{"compound": "an isolated pair of neutral S and Mo atoms", "system": "lowest electronic state found, spin-unrestricted", "method": "scalar-relativistic MP2", "remark": "unlike r2SCAN's", "net number of unpaired spins (0.9 Å apart)": 0.00, "net number of unpaired spins (1.5 Å apart)": 2, "net number of unpaired spins (1.6 Å apart)": 2}
{"compound": "isolated neutral V–Ba diatomic system", "system": "lowest electronic state found, spin-unrestricted", "method": "scalar-relativistic CCSD(T)", "remark": "unlike r2SCAN's", "net number of unpaired spins (1.8 Å apart)": 1}
{"compound": "isolated neutral Zn–Pd diatomic system", "system": "lowest electronic state found, spin-unrestricted", "method": "scalar-relativistic r²SCAN", "net number of unpaired spins (0.35 Å apart)": 2, "net number of unpaired spins (0.4 Å apart)": 2, "net number of unpaired spins (0.45 Å apart)": 2, "net number of unpaired spins (0.5 Å apart)": 0.00, "net number of unpaired spins (0.6 Å apart)": 0.00, "net number of unpaired spins (0.7 Å apart)": 0.00}
{"compound": "an isolated pair of neutral Mn and Pb atoms", "system": "lowest electronic state found, spin-unrestricted", "method": "scalar-relativistic r²SCAN", "net number of unpaired spins (0.8 Å apart)": 1, "net number of unpaired spins (0.9 Å apart)": 1, "net number of unpaired spins (1 Å apart)": 3, "net number of unpaired spins (1.1 Å apart)": 5}
{"compound": "isolated neutral Kr–Hg diatomic system", "system": "lowest electronic state found, spin-unrestricted", "method": "scalar-relativistic r²SCAN", "remark": "spin-contaminated, so the true ground state's may differ", "net number of unpaired spins (0.45 Å apart)": 0.00}
{"compound": "isolated neutral H–Ti diatomic system", "system": "lowest electronic state found, spin-unrestricted", "method": "scalar-relativistic ωB97M-V", "remark": "unlike r2SCAN's", "net number of unpaired spins (1.2 Å apart)": 1, "net number of unpaired spins (1.3 Å apart)": 1}
{"compound": "an isolated pair of neutral C and Ag atoms", "system": "lowest electronic state found, spin-unrestricted", "method": "scalar-relativistic CCSD(T)", "remark": "unlike r2SCAN's", "net number of unpaired spins (1.6 Å apart)": 1}
{"compound": "isolated neutral Mn–Ba diatomic system", "system": "lowest electronic state found, spin-unrestricted", "method": "scalar-relativistic r²SCAN", "remark": "spin-contaminated, so the true ground state's may differ", "net number of unpaired spins (0.4 Å apart)": 1, "net number of unpaired spins (2 Å apart)": 3, "net number of unpaired spins (2.2 Å apart)": 3, "net number of unpaired spins (2.4 Å apart)": 3, "net number of unpaired spins (2.6 Å apart)": 3}